Calculated properties

According to HISS+SOC, TaVB₄ in P6/mmm, no. 191 (superlattice period 2 + 2) has an electronic density of states near the Fermi level (within about 0.4 eV) of 0.276 states/eV per atom.

According to LDA, Sn₂PbGeSe₈ in P2/m, no. 10 (+3% shear, axes [100] and [010]) has an electronic density of states near the Fermi level (within about 0.4 eV) of 0.558 states/eV per atom.

At the PBEsol level, MnFeInGa in Pmmm shows an electronic density of states near the Fermi level (within about 0.4 eV) of 0.778 states/eV per atom, a degree of spin polarisation around EF of -44.76 %, a maximum phonon frequency at Γ (simulation cell) of 270.3 cm⁻¹, a largest atomic spin magnetic moment of 2.794 μ_B and an excess enthalpy over a mechanical mixture of P4/mmm MnFeGa₂ and P4/mmm MnFeIn₂ of 55.91 meV atom⁻¹.

According to r2SCAN+SOC, Zr8AgAuGa2 in P422 has an electronic density of states near the Fermi level (within about 0.4 eV) of 1.068 states/eV per atom.

According to HSE06, CoNiAl₄ in P4/mmm, no. 123 has an electronic density of states near the Fermi level (within about 0.4 eV) of 0.423 states/eV per atom and a maximum phonon frequency at Γ (simulation cell) of 332.6 cm⁻¹.

At the BEEF-vdW level, YSi2 in Fddd shows an electronic density of states near the Fermi level (within about 0.4 eV) of 0.433 states/eV per atom.

According to HSE06, HfZr₄TiN₆ in P4mm, no. 99 has an electronic density of states near the Fermi level (within about 0.4 eV) of 0.298 states/eV per atom.

At the r2SCAN+SOC level, InAl₆Sb₃As₄ in C2/m, no. 12 (under 8 GPa) shows an electronic density of states near the Fermi level (within about 0.4 eV) of 0.306 states/eV per atom.

According to optB88-vdW, OsHI₆ in C2/m, no. 12 (under 2 GPa) has an electronic density of states near the Fermi level (within about 0.4 eV) of 0.942 states/eV per atom.

At the r2SCAN level, ordered WIn₀.₅Ga₀.₅O₄ in Imm2, no. 44 (under 6 GPa) shows an electronic density of states near the Fermi level (within about 0.4 eV) of 0.434 states/eV per atom.

According to r2SCAN, Mn₂AgAl₃ in P4/mmm, no. 123 has an electronic density of states near the Fermi level (within about 0.4 eV) of 0.402 states/eV per atom, a degree of spin polarisation around EF of -11.48 % and a largest atomic spin magnetic moment of 2.835 μ_B.

At the LDA level, MoRu₃Al₂ in P4/mmm, no. 123 shows an electronic density of states near the Fermi level (within about 0.4 eV) of 0.638 states/eV per atom.

At the WC level, TiPd₃ in I4/mmm, no. 139 shows an electronic density of states near the Fermi level (within about 0.4 eV) of 0.663 states/eV per atom.

According to LDA, Y2ScN2 in Cm has an electronic density of states near the Fermi level (within about 0.4 eV) of 0.464 states/eV per atom.

At the TM level, LaCoPtAs₂ in I-4m2, no. 119 shows an electronic density of states near the Fermi level (within about 0.4 eV) of 0.535 states/eV per atom, a degree of spin polarisation around EF of -11.77 % and a largest atomic spin magnetic moment of 1.315 μ_B.

According to r2SCAN, Y2Ag3Pt3P2 in Fmm2 has an electronic density of states near the Fermi level (within about 0.4 eV) of 0.370 states/eV per atom, a maximum phonon frequency at Γ (simulation cell) of 362.9 cm⁻¹ and an excess enthalpy over a mechanical mixture of P4mm YPt₃P and P4mm YAg₃P of 96.47 meV atom⁻¹.